{"compound": "the gas-phase insertion MoO2Br2 + SiH2 → MoO2(SiH2Br)Br", "method": "ωB97X-D3(BJ)", "remark": "a species has a lower, rearranged form", "net atomic charge of Mo in the product from Hirshfeld population analysis [e]": 0.74, "net atomic charge of Si in the product from Hirshfeld population analysis [e]": 0.18}
{"compound": "vacuum-separated HfO2 (010) slab containing 6 cation planes and constructed from the non-centrosymmetric orthorhombic structure (space group Pca2_1)", "system": "polar c axis, 2 O adsorbed as peroxide per 26 Å² cell on each surface", "method": "r2SCAN+rVV10", "remark": "not checked against measurements", "mean d(M–O_4c) on the higher-E_vac face [angstrom]": 2.17, "average Bader charge of 4-fold cation-coordinated oxygen at the higher-vacuum-level surface [e]": -1.33, "mean bond length of peroxide O bound to 1 cation (at the face with the higher vacuum level) [Å]": 1.96, "mean Bader charge of peroxide O bound to 1 cation (at the face with the higher vacuum level) [e]": -0.59, "mean bond length of peroxide O bound to 2 cations (at the face with the higher vacuum level) [Å]": 2.13, "mean Bader charge of peroxide O bound to 2 cations (at the face with the higher vacuum level) [e]": -0.65}
{"compound": "SiCl4 adsorbed on bare Pd(111)", "system": "coverage 0.95 per nm², intact", "method": "rev-vdW-DF2", "remark": "the same calculation in r2SCAN+rVV10 missed its lab check; at best metastable, as a reacted form is lower in r2SCAN+rVV10", "adsorption energy (negative if bound) [eV]": -0.65}
{"compound": "gas-phase dissociative electron attachment e⁻ + SiH2(PMe3) → SiH(PMe3)⁻ + H", "method": "B2GP-PLYP-D3(BJ)//ωB97X-D3(BJ)", "remark": "not checked against measurements", "thermodynamic threshold energy at 0 K [eV]": 2.75}
{"compound": "Si vacancy near the interface of SiO2 on Si(001) under 1.5% biaxial compression", "system": "2.1 Å into Si from interface 1, 4-fold Si-coordinated site", "method": "HSE06 hybrid DFT", "remark": "one site in one model; this method missed its lab check", "defect effective U parameter centered on charge state 0 [eV]": 0.26, "defect effective U parameter centered on charge state -1 [eV]": 0.32}
{"compound": "4H-SiC", "space_group": "P63mc", "system": "Nb_Si, Si_k site, net magnetic moment 1 μB when the charge is 0 and 2 μB when it is -1", "method": "DD-r2SCAN", "remark": "such values missed their lab check", "emission FWHM at 0 K for hole capture in charge state -1 [eV]": 0.34}
{"compound": "freestanding (001)-oriented monoclinic ZrO2 (P21/c) thin film with a thickness of 6 cation layers", "system": "1 H2O adsorbed on each surface per 27 Å² cell", "method": "r2SCAN+rVV10", "remark": "not checked against measurements", "effective coordination number in cation layer 1 from the surface, averaged over both faces": 6.1, "effective coordination number in cation layer 2 from the surface, averaged over both faces": 6.6, "effective coordination number in cation layer 3 from the surface, averaged over both faces": 6.7}
{"compound": "the second intermediate in the aqueous cleavage of the Si-O bond of Si(OSi(OH)3)F2-OSi(OH)3 (a cluster model of SiO2) by F⁻", "system": "3 further explicit waters, etchant at 1 mol/L, associative path; at this point: adduct", "method": "B3LYP-D4/C-PCM", "length of the Si–O bond to the leaving group [angstrom]": 1.713}
{"compound": "CH3OH on Mo(110) precovered with 1.7 ethylbenzene molecules per nm²", "system": "1.75 nm² cell, PhEt: ethylbenzene", "method": "r2SCAN+rVV10//rev-vdW-DF2", "remark": "the same calculation in rev-vdW-DF2 missed its lab check on clean surfaces; the search may have missed a lower arrangement of the layer; the clean surface's cell may differ in width", "change in adsorption energy relative to the clean surface (positive = weaker binding) [eV]": 0.26}
{"compound": "MnP-type NiSi", "system": "Mo_Ni–Va_Ni pair, lowest-energy state along the hop path", "method": "RPBE", "remark": "a rival form or path lies close; not checked against measurements", "defect relaxation volume [Å^3]": 1.8}
{"compound": "quartz-type GeO2", "system": "Va_O, charge 0, atom: O with 2 Ge at 1.75 to 1.77 Å, 2.9 Å from the defect", "method": "r2SCAN ΔSCF", "remark": "such values missed their lab check", "O 1s core-electron binding energy shift (ΔCEBE) relative to the pristine lattice [eV]": -0.35, "initial-state component of the oxygen 1s XPS chemical shift, referenced to the defect-free host [eV]": -0.21, "core-hole screening component of the oxygen 1s XPS chemical shift vs. the defect-free crystal [eV]": -0.14}
{"compound": "clean TiN(100) surface", "system": "reaction RuO4 → RuO3* + O* at a full inhibitor layer of N,N-dimethylaniline (bound by PhNMe2 → C8H10N* + ½ H2; 2.2 per nm²), less one molecule per cell,, 1.78 nm² surface unit cell", "method": "rev-vdW-DF2//r2SCAN+rVV10", "remark": "not checked against measurements; its electronic state is in doubt; other bonds change too", "ΔE, separated reactants → adsorbed products [eV]": -7.72}